* GaCaLiAs2 (P3m1): PBEsol (remark: without LO-TO splitting) highest-frequency Γ mode without LO–TO splitting 380 1/cm
* TaSe2, atomically thin sheet, on the lattice of TaS2: PET-OMat-S (machine-learned potential) (remark: without LO-TO splitting) highest-frequency Γ mode without LO–TO splitting 273 1/cm
* ordered Si0.5Ge0.25Sn0.25 (R3m): r2SCAN (remark: without LO-TO splitting) highest-frequency Γ mode without LO–TO splitting 439 1/cm
* ordered AlAs0.75Sb0.25 (R3m), -2% biaxial strain in the (0001) plane: PET-OMAD-S (machine-learned potential) (remark: without LO-TO splitting) highest-frequency Γ mode without LO–TO splitting 372 1/cm
* ZrSi (F-43m), at 12 GPa: MACE-MPA-0 (machine-learned potential) (remark: without LO-TO splitting) highest-frequency Γ mode without LO–TO splitting 375 1/cm
* NiSi2 (Fm-3m), -1.6% uniaxial strain along [001]: PET-OMAD-S (machine-learned potential) (remark: without LO-TO splitting) highest-frequency Γ mode without LO–TO splitting 336 1/cm
* GaAlAsSb (R3m), +1% biaxial strain in the (10-10) plane: PBEsol (remark: without LO-TO splitting) highest-frequency Γ mode without LO–TO splitting 321 1/cm
* MgCdCl4, sheet: PBEsol (remark: without LO-TO splitting) highest-frequency Γ mode without LO–TO splitting 330 1/cm